Simulation summary

KZnBe3AsTe3 (11-20) surface (space group P3m1)
functional: DFT-r2SCAN
γ_surf: 0.36 J/m2

yttrium oxysulfide (space group P63/mmc)
functional: DFT-r2SCAN
depth of the in-gap state of the self-trapped hole: 1.23 eV
self-trapping energy for holes: 0.18 eV

WSi2N4 (space group P21/m)
functional: DFT-r2SCAN
ΔE_f: -0.94 eV per atom

Gd4LuSc3O12 (space group P-1)
functional: DFT-r2SCAN
remark: the magnetic order is undecided
total magnetic moment per atom: 0.00 μB/atom

Ba2Ti3TaAs4O2 (space group Pmma)
functional: DFT-r2SCAN
ΔE_f: -1.69 eV per atom

Ta3Nb7Pd16 (space group Pmmm)
functional: DFT-r2SCAN
total magnetic moment per atom: 0.00 μB/atom

RuZnAl2 (space group Fm-3m)
functional: DFT-r2SCAN
cell volume per atom: 13.7 Å³ per atom

NaCaLa4Pt6As6 (space group R-3)
functional: DFT-PBEsol
calculated VBM–CBM gap: 0.00 eV

L10 MnPd (space group P4/mmm)
functional: DFT-r2SCAN
shear elastic modulus: 73 GPa
tensile modulus: 188 GPa

Pr7Ni3 (space group P63mc)
functional: DFT-r2SCAN
shear elastic modulus: 10 GPa
tensile modulus: 28 GPa

LiScC (space group F-43m)
functional: DFT-r2SCAN
crystallographic density D_x: 2.84 g/cm3
decomposition energy ΔE_d (compound minus competing phases): 27 meV per atom
atomization energy per atom: 4.78 eV per atom

ZnGaON (space group Pmn21)
functional: the study of doping limits (r2SCAN, against HSE06's band edges)
Fermi-level limit for hole doping, measured upward from the top of the valence band: 1.85 eV
CBM energy minus n-type Fermi-level pinning energy: -0.49 eV
lower of the n-type and p-type doping limits: -0.49 eV

MgNi5P2 (space group Immm)
functional: DFT-r2SCAN
total magnetic moment per atom: 0.00 μB/atom

NH4KC2O4·H2O (space group P-1)
functional: r2SCAN+rVV10
cell volume per atom: 9.7 Å³ per atom

HfNi15Cu14H16 (space group P4)
functional: DFT-r2SCAN
decomposition energy ΔE_d (compound minus competing phases): 36 meV per atom
total DOS at the Fermi energy: 0.29 per eV per atom

Y2HfO5 (-112) surface (space group P-1), against: GaAs
functional: band alignment (HSE06, as a correction to r2SCAN)
ΔE_c relative to GaAs (HSE06): 2.60 eV
E_v(GaAs) − E_v at the HSE06 level: 1.75 eV
HSE06 barrier min(Φ_e, Φ_h) for injection from GaAs at the most stable surface: 1.75 eV

LiZnGe3N5 (space group P21), carbon-on-nitrogen substitution
functional: the study of a defect (r2SCAN, against HSE06's band edges)
ΔH_f of the defect at E_F = E_VBM + E_g/2 in its most favorable growth limit: 2.36 eV

BaSi2-type barium digermanide (100) surface
functional: DFT-r2SCAN
γ_surf: 0.51 J/m2

(CH4)3(S6) (space group R3)
functional: r2SCAN+rVV10
total magnetic moment per atom: 0.00 μB/atom

ZnBe3Se4 (space group Pmn21), carriers: holes
functional: DFT-HSE06
m_h* in the lightest direction (HSE06): 0.42 mₑ
m_h* in the heaviest direction (HSE06): 1.19 mₑ
assured DOS mass m_d* for holes from HSE06: 0.59 mₑ
p-type Fermi surface complexity factor calculated with the HSE06 hybrid functional: 0.9
assured hole Fermi surface complexity factor (HSE06): 0.9
smallest HSE06-calculated vertical energy distance from the hole band to the next band near the VB edge: 0.08 eV

Al2SbAs (space group I-42d)
functional: r2SCAN+rVV10
ΔE_f: -0.40 eV per atom

Ag2ZnSiTe4 (space group I-4)
functional: DFT-HSE06
cell volume per atom: 30.1 Å³ per atom

K2PtSiTe4 (space group I4/mcm)
functional: r2SCAN+rVV10
crystallographic density D_x: 5.38 g/cm3
decomposition energy ΔE_d (compound minus competing phases): 77 meV per atom
atomization energy per atom: 3.51 eV per atom

SrIr2As2 (space group P3221)
functional: r2SCAN+rVV10
total magnetic moment per atom: 0.00 μB/atom